Computed values

OsAl2 (I4/mmm), +0.8% biaxial strain in the (001) plane by r²SCAN → ΔE vs. the undeformed cell 2.207 meV per atom, average in-plane stress (tensile positive) 3.158 GPa
SnHfSrBaO6 (F-43m) by LAK → cell volume per atom 14.2 A^3/atom
SnZrSr2O6 (Pmm2) by rigid-ion Morse (force field) (remark: doubtful) → cell volume per atom 14.0 A^3/atom
hexagonal diamond Sn (P63/mmc) by optB86b-vdW → G_VRH 21.34 GPa, Hill Young's modulus E_H 54.29 GPa, elastic modulus C11 71.43 GPa, elastic modulus C12 28.28 GPa, elastic modulus C13 18.33 GPa, elastic modulus C33 84.46 GPa; vs expt.: Sn (tetragonal, I41/amd): shear modulus = 18 GPa (298 K), Young's modulus = 49.9 GPa
BiLiO3 (R-3c), under 5 GPa pressure by revTPSS → effective mass of electrons 0.50 m_0
SnMg2GeO6 (R3) by GGA-PBEsol (remark: doubtful: it includes the strain energy of another functional's geometry) → formation energy per atom -2.16 eV per atom
WTiCN (P-3m1), +1.5% biaxial strain in the (0001) plane by WC → total density of states (TDOS) at E_F 0.661 states/eV per atom
AlNa2BC2 (P-6m2), under 4 GPa pressure by PET-MAD-S 1.6 (machine-learned potential) → lowest zone-center optical phonon frequency (negative if imaginary) 120.5 1/cm